Calculated properties

According to DFT (r2SCAN), Mo on Cd's site in zinc-blende CdTe [F-43m] (net spin 3 μB at charge +1 and 4 μB at charge 0) has a mass-weighted displacement ΔQ between charge states +1 and 0 of 6.11 amu^½ Å and a largest single-atom relaxation between charge states +1 and 0 of 0.23 angstrom.
At the rev-vdW-DF2//r2SCAN+rVV10 level, the reaction I* + H* → HI(g) (recombinative desorption) at facing atoms of two dimer rows (Ge-I and Ge-H) on otherwise uncovered silicon (001) surface with 2×1 periodicity (2.36 nm² cell) (remark: not checked against measurements; a state with two lone dangling bonds may have a lower, spin-polarized form) shows an E_rxn to fully separated products of 1.61 eV.